DFT results

r2SCAN gives TiNbIn (P63/mmc) a states at the Fermi level of 0.48 per eV per atom.
r2SCAN gives SrAg6In6 (Immm, no. 71) a states at the Fermi level of 0.32 per eV per atom.
r2SCAN predicts that Mn3Pt12Sn (P4/mmm, no. 123) has a states at the Fermi level of 0.70 per eV per atom.
r2SCAN predicts that Ba2Cu2In (Cmmm) has a states at the Fermi level of 0.62 per eV per atom.
r2SCAN gives TiGaAl2 (P4/mmm) a states at the Fermi level of 0.56 per eV per atom.
r2SCAN predicts that PuCdPN (R-3m, no. 166) has a states at the Fermi level of 0.18 per eV per atom.
r2SCAN predicts that Zr5RhSb3 (P63/mcm, no. 193) has a states at the Fermi level of 0.87 per eV per atom.
r2SCAN gives LaMgIr2Ge2 (P-3m1, no. 164) a states at the Fermi level of 0.60 per eV per atom.
r2SCAN gives FeRh3Ir12 (P4/mmm) a states at the Fermi level of 0.90 per eV per atom.
r2SCAN+U gives Ce2Br5F2 (Cmmm) a states at the Fermi level of 0.92 per eV per atom.
r2SCAN predicts that Sc2Rh5B2As (P4/mbm, no. 127) has a states at the Fermi level of 0.24 per eV per atom.
r2SCAN gives ScVFe (Imma) a states at the Fermi level of 0.51 per eV per atom.
r2SCAN+rVV10 gives LiPuZrSe4 (Imma, no. 74) a states at the Fermi level of 0.031 per eV per atom.
r2SCAN gives FeNiPd (I4mm, no. 107) a states at the Fermi level of 0.65 per eV per atom.
r2SCAN predicts that CrFe3Rh12 (P4/mmm) has a states at the Fermi level of 0.82 per eV per atom.
r2SCAN gives Sc13Mg2 (P-1) a states at the Fermi level of 1.10 per eV per atom.